Simulation summary

We ran r2SCAN+rVV10 on a (11-20)-oriented AuScSi surface (space group P-6m2) (4.2 Å slab) and found that its density of states within about 0.2 eV of the Fermi level is 0.732 states/eV per atom.
When a (1 1 0)-oriented Hf2MnRh surface (space group Fm-3m) (6.7 Å slab) is calculated with HSE06, the density of states within about 0.2 eV of the Fermi level is 0.465 states/eV per atom, the spin polarisation near the Fermi level is -15.44 % and the largest spin moment on one atom is 3.955 μB.
When the (100) surface of BaIr4In6 (space group I-42m) (10.5 Å film) is calculated with r2SCAN, the density of states within about 0.2 eV of the Fermi level is 0.627 states/eV per atom.
When a (1 0 0)-oriented Ir2Ni8Zn surface (space group C2/m) (12.2 Å slab) is calculated with r2SCAN, the density of states within about 0.2 eV of the Fermi level is 1.013 states/eV per atom, the spin polarisation near the Fermi level is -55.33 % and the largest spin moment on one atom is 1.098 μB.